First-principles data

Compound; Space group; Case; Method; Result
NaBiO3; Pn-3; -; r²SCAN; formation energy -1.21 eV per atom
L12 Pt3Sn; Pm-3m; (221) surface; GGA-PBEsol; vacuum work function 4.90 eV
NbHgZn6; Fm-3m; -; r2SCAN+rVV10; net spin moment 0.00 μB/atom
TlAgF2; Pnma; (101) face; r²SCAN; ionization potential (IP) 5.25 eV
Ta8PdCu; P4/m; spin-unpolarized; r2SCAN+rVV10; atomic volume 17.1 Å^3/atom
Er2NiRhSb2; P-4m2; (113) surface, no spin; r2SCAN+rVV10; vacuum work function 3.84 eV
Na7Mg8CdOF23; Pm; -; r²SCAN; formation energy -3.42 eV per atom
Be2C; Fm-3m; hydrogen at an interstitial site; r2SCAN, against HSE06's band edges; "donor transition level below the conduction band minimum 0.38 eV; EA − EV 1.54 eV; depth of the deepest CTL from the closest band edge 0.38 eV; E_f(H_i⁺, EF = E_VBM) 2.16 eV"